First-principles data

RuSi (ruthenium monosilicide) in Pm-3m (constant hydrostatic P = −2 GPa, tension ∥ [100], other σij relaxed, σ and ε referenced to the state under P alone) was studied in r2SCAN, where its frequency of the softest non-translational phonon mode in a small supercell under 5% tensile strain (negative values denote imaginary modes) equals 2.87 THz and its frequency of the softest non-translational phonon mode in a small supercell under 7.5% tensile strain (negative values denote imaginary modes) equals 1.53 THz.